Compound, Space group, Case, Functional, Remark, Result, experimental value
GeSi3, "P-6m2, #187", -, optB88-vdW, -, volume 21 Å3/atom, -
Pt10Tl2AsP, "Pmmm, #47", -2.4% uniaxial strain along [100], PET-OMAD-S (machine-learned potential), -, volume 16 Å3/atom, -
Sb2STe2, "P3m1, #156", -, PET-MAD-S 1.6+D3(BJ) (machine-learned potential), without LO-TO splitting, highest phonon wavenumber at q = 0 (without LO–TO splitting) 241 1/cm, -
quartz-type AlAsO4, -, +1.6% uniaxial strain along [0001], GGA-PBE, -, length of lattice vector a 5.120 Å; lattice constant c 11.67 Å; density ρ 3.120 g/cm3; average nearest-neighbour interatomic distance 1.725 Å; shortest bond length from As to its first coordination sphere 1.715 Å; longest As–neighbour distance in the first coordination sphere 1.719 Å, "unstrained AlAsO4 (trigonal, P3121): a = 5.03, c = 11.23 Å, density = 3.359 g/cm³"
tetragonal PbVO3, -, +2.25% biaxial strain in the (001) plane, r²SCAN, -, strain perpendicular to the (001) plane -4.937 %, -
Ti4SSeTe6, "Pm, #6", -, GGA-PBE, -, density of states within about 0.4 eV of the Fermi energy 0.621 states/eV per atom, -
cubic perovskite CsSnI3, -, +1% uniaxial strain along [001], SevenNet-l3i5 (machine-learned potential), -, E(ε) − E(0) 0.477 meV per atom; uniaxial normal stress (compression negative) 0.306 GPa, -
M'-YTaO4, -, +2% uniaxial strain along [010], GGA-PBE, doubtful, orientationally averaged effective hole mass (harmonic average) 2.485 mₑ, -
CaIn2Si2O8, "P-3c1, #165", -, MACE-MPA-0 (machine-learned potential), -, Voigt–Reuss–Hill shear modulus 26.32 GPa; Hill-averaged Young's modulus 71.41 GPa; single-crystal elastic constant C11 128.5 GPa; single-crystal elastic constant C12 69.30 GPa; single-crystal elastic constant C13 60.45 GPa; single-crystal elastic constant C33 112.1 GPa, -
ZrNb3Si2Ge2, Pmm2, -0.8% biaxial strain in the (001) plane, GGA-PBEsol, -, density of states within about 0.2 eV of the Fermi energy 0.547 states/eV per atom; half-trace of the in-plane stress tensor (compression negative) -2.799 GPa, -
TiReS3Se, P3m1, -, PBE+D3(BJ), -, density ρ 6.272 g/cm3; average nearest-neighbour interatomic distance 2.425 Å; length of lattice vector a 3.281 Å; lattice constant c 11.62 Å; mean bond length between the Re site and its 6 nearest neighbours 2.457 Å, -
Sr2AlTaO6, "P4/mmm, #123", +1.5% biaxial strain in the (110) plane, r²SCAN, -, calculated direct band gap 1.979 eV, -